Simulation summary

Compound, Symmetry, Case, Method, Remark, Result
beta-Lu₂Si₂O₇, -, -, DFT-r2SCAN, -, frequency of the strongest IR mode 911 cm-1; band strength A of the most intense IR absorption 2068 km/mol; total infrared intensity 8929 km/mol; highest polar LO phonon frequency 1172 cm-1
tetragonal Zr₂Ni₂GaBi, I-42d, holes, HSE06+SOC, -, maximum power factor per unit relaxation time (PF/τ) at 300 K 17 ×10¹⁰ W/(m K² s); maximum power factor per unit relaxation time (PF/τ) at 600 K 38 ×10¹⁰ W/(m K² s); maximum power factor per unit relaxation time (PF/τ) at 900 K 53 ×10¹⁰ W/(m K² s)
tetragonal Nb₂NiRuSn₂, I-42d, at 300 K, DFT-r2SCAN, -, frequency below which phonons contribute 50% of κ_L 68 cm-1; frequency below which phonons contribute 90% of κ_L 162 cm-1
rhombohedral Mg₃TeO₆, R3, -, DFT-r2SCAN, -, root-mean-square displacement of Mg along one axis at 298 K 0.071 angstrom; root-mean-square displacement of Te along one axis at 298 K 0.050 angstrom; root-mean-square displacement of O along one axis at 298 K 0.070 angstrom
hexagonal CsNiBr₃, P6₃/mmc, -, r2SCAN+U+rVV10, -, root-mean-square displacement of Cs along one axis at 298 K 0.162 angstrom; root-mean-square displacement of Ni along one axis at 298 K 0.123 angstrom; root-mean-square displacement of Br along one axis at 298 K 0.134 angstrom
monoclinic YGeF₇, P2₁, holes, HSE06+SOC, "The holes are so heavy that they may hop rather than move in bands, which the calculation assumes", absolute Seebeck coefficient S(T = 900 K) at doping level N = 1e+18 cm⁻³ 868 μV K⁻¹; absolute Seebeck coefficient S(T = 900 K) at doping level N = 1e+19 cm⁻³ 669 μV K⁻¹; absolute Seebeck coefficient S(T = 900 K) at doping level N = 1e+20 cm⁻³ 471 μV K⁻¹; absolute Seebeck coefficient S(T = 900 K) at doping level N = 1e+21 cm⁻³ 275 μV K⁻¹
Ag6CrSiO8, I41/amd, electrons, HSE06+SOC, -, absolute Seebeck coefficient S(T = 600 K) at doping level N = 1e+18 cm⁻³ -505 μV K⁻¹; absolute Seebeck coefficient S(T = 600 K) at doping level N = 1e+19 cm⁻³ -314 μV K⁻¹; absolute Seebeck coefficient S(T = 600 K) at doping level N = 1e+20 cm⁻³ -136 μV K⁻¹
triclinic CuSb₆O₈(SO₄)₂, P-1, -, r2SCAN+rVV10, without LO-TO splitting, top zone-centre optical mode 1176 cm-1
tetragonal CdBeS₂, I-42d, -, DFT-r2SCAN, -, volume 19.0 Å3/atom
hexagonal WTe₂, P-6m2, -, r2SCAN+SOC, "The undoped crystal's own electrons and holes change the coefficient by 10 μV/K or more up to 10¹⁹ per cm³ at 900 K, and the second set's often at heavier doping and lower temperature too. Those values hang on the gap, and on giving electrons and holes the same relaxation time. r2SCAN usually makes a gap too narrow", "thermopower S (undoped, a direction, 600 K) -28 μV K⁻¹; thermopower S (undoped, a direction, 900 K) -53 μV K⁻¹"
triclinic BaCu₂GeSeS₃, P1, holes, r2SCAN+SOC, "The undoped crystal's own electrons and holes change the coefficient by 10 μV/K or more up to 10¹⁸ per cm³ at 900 K, and the second set's often at heavier doping and lower temperature too. Those values hang on the gap, and on giving electrons and holes the same relaxation time. r2SCAN usually makes a gap too narrow. HSE06 gives these bands a gap of 1.60 eV", absolute Seebeck coefficient S(T = 900 K) at doping level N = 1e+18 cm⁻³ 383 μV K⁻¹; absolute Seebeck coefficient S(T = 900 K) at doping level N = 1e+19 cm⁻³ 397 μV K⁻¹; absolute Seebeck coefficient S(T = 900 K) at doping level N = 1e+20 cm⁻³ 211 μV K⁻¹; absolute Seebeck coefficient S(T = 900 K) at doping level N = 1e+21 cm⁻³ 67 μV K⁻¹
triclinic Ag₃Cu₃P₂S₈, P1, -, DFT-r2SCAN, without LO-TO splitting, top zone-centre optical mode 513 cm-1